Simulation summary

r2SCAN predicts that Ta2MoPd9 (P4/mmm) has a density ρ of 12.70 g/cc, an avg. NN distance rNN of 2.727 Å, a cell length a of 3.952 Å, a c of 11.85 Å and a mean distance between the molybdenum site and the 12 closest atoms of 2.837 Å.
PBEsol predicts that Mn3PdNi4 (I4/mmm) has an E_f of 0.0 eV atom⁻¹.
rSCAN gives CoCuAs (F-43m) a density of states N(E) averaged over approximately EF ± 0.2 eV of 0.857 states/eV per atom and a mean magnitude of the group velocity on the Fermi surface of 4.404 10⁵ m/s.
rVV10+SOC gives TiV2SnS8 (P2/m) a net spin moment of 0.2 μB per atom.